{"formula": "monoclinic ordered Zr0.25Ti0.75O2", "sg": "P2", "case": "+0.8% uniaxial deformation along [001]", "xc": "PBE", "computed E_gap [eV]": 2.73}
{"formula": "orthorhombic N3Nb2Zr", "sg": "Immm", "case": "biaxial ε_∥ = +2.4%, (100) plane", "xc": "PBE", "computed E_gap [eV]": 0.00}
{"formula": "hexagonal ReS8V2W", "sg": "P-6m2", "xc": "optB88-vdW", "computed E_gap [eV]": 0.00}
{"formula": "trigonal ordered AlP0.5As0.5", "sg": "P3m1", "case": "biaxial ε_∥ = -1%, (0001) plane", "xc": "HSE06@PBE", "computed E_gap [eV]": 1.88}